Mo<sub>6</sub>Nb<sub>4</sub>TiTa [Cmmm], 2/2 SL | DFT-r2SCAN | theoretical bandgap 0.00 eV
Zr2PdAuGa2 [P-6m2], 1 + 1 superlattice | mBEEF | theoretical bandgap 0.00 eV
RuSn2 [I4/mcm] | SCAN | theoretical bandgap 0.00 eV
Ni<sub>4</sub>Ir [I4/m] | PBEsol+SOC | theoretical bandgap 0.00 eV